gas-phase ion-pair dissociation e⁻ + MnI(CO)5 → Mn(CO)5⁺ + I⁻ + e⁻
functional: B2GP-PLYP-D3(BJ)//ωB97X-D3(BJ)
remark: not checked against measurements
thermodynamic threshold energy at 0 K: 7.34 eV

gas-phase dissociative ionization e⁻ + Mg(NH2)(OiPr) → Mg(OiPr)⁺ (rearranged) + NH2 + 2 e⁻
functional: ωB97M-V//ωB97X-D3(BJ)
remark: not checked against measurements
thermodynamic threshold energy at 0 K: 10.64 eV

gas-phase ion-pair formation e⁻ + BMe2(OH) → BMe2⁺ + OH⁻ + e⁻
functional: CCSD(T)//ωB97X-D3(BJ)
remark: not checked against measurements
thermodynamic threshold energy at 0 K: 10.68 eV

the gas-phase dissociative electron attachment e⁻ + RuCp2 → RuCp + Cp⁻
functional: PBE0-D3(BJ)//ωB97X-D3(BJ)
remark: not checked against measurements
thermodynamic threshold energy at 0 K: 4.12 eV

dissociative electron ionisation of an isolated SFCl molecule giving neutral SF, Cl⁺ and 2 outgoing electrons
functional: PBE0-D3(BJ)//ωB97X-D3(BJ)
remark: not checked against measurements
thermodynamic threshold energy at 0 K: 15.81 eV

the gas-phase dissociative electron attachment e⁻ + TaF5(PH3) → TaF4(PH3) + F⁻
functional: PBE0-D3(BJ)//ωB97X-D3(BJ)
remark: not checked against measurements
thermodynamic threshold energy at 0 K: 2.81 eV

the gas-phase dissociative ionization e⁻ + RhH(CO) → Rh(CO) + H⁺ + 2 e⁻
functional: CCSD(T)//ωB97X-D3(BJ)
remark: not checked against measurements; some of this molecule's thresholds have a large triples correction
thermodynamic threshold energy at 0 K: 16.48 eV

gas-phase dissociative ionization e⁻ + SiH2(NEt2)2 → SiH2(NEt2) + NEt2⁺ (rearranged) + 2 e⁻
functional: B2GP-PLYP-D3(BJ)//ωB97X-D3(BJ)
remark: not checked against measurements
thermodynamic threshold energy at 0 K: 9.00 eV

the gas-phase dissociative electron attachment e⁻ + Zr(O)H → ZrH + O⁻
functional: B2GP-PLYP-D3(BJ)//ωB97X-D3(BJ)
remark: not checked against measurements; a ground state's spin is unsure
thermodynamic threshold energy at 0 K: 6.78 eV

gas-phase dissociative electron attachment e⁻ + nHexNH2 → CH3CH2CH2CH2CH2CH2NH + H⁻, parent molecule: hexylamine
functional: ωB97M-V//ωB97X-D3(BJ)
remark: not checked against measurements
thermodynamic threshold energy at 0 K: 3.44 eV

gas-phase dissociative ionization e⁻ + iPrOH → CH3CHOH + CH3⁺ + 2 e⁻, parent molecule: isopropanol
functional: PBE0-D3(BJ)//ωB97X-D3(BJ)
thermodynamic threshold energy at 0 K: 13.50 eV

gas-phase dissociative ionization e⁻ + Hf(EtCp)(NMe2)3 → Hf(EtCp)(NMe2)2 + NMe2⁺ + 2 e⁻
functional: ωB97M-V//ωB97X-D3(BJ)
remark: not checked against measurements; a ground state's spin is unsure; the ion is taken intact, though it has a lower isomer
thermodynamic threshold energy at 0 K: 12.73 eV

gas-phase ion-pair dissociation e⁻ + ReO2Cl3 → ReO2Cl2⁺ + Cl⁻ + e⁻
functional: ωB97M-V//ωB97X-D3(BJ)
remark: not checked against measurements
thermodynamic threshold energy at 0 K: 7.24 eV

gas-phase dissociative ionization e⁻ + MoCpMe(CO)3 → MoMe(CO)3 + Cp⁺ + 2 e⁻
functional: ωB97M-V//ωB97X-D3(BJ)
remark: not checked against measurements
thermodynamic threshold energy at 0 K: 12.54 eV

polar dissociation of an isolated TeH(SH) molecule to TeH⁺ and SH⁻ by electron impact
functional: r²SCAN-D4//ωB97X-D3(BJ)
remark: not checked against measurements
thermodynamic threshold energy at 0 K: 8.94 eV

the gas-phase dissociative ionization e⁻ + BMeI2 → BI2 + CH3⁺ + 2 e⁻
functional: ωB97M-V//ωB97X-D3(BJ)
remark: not checked against measurements
thermodynamic threshold energy at 0 K: 14.22 eV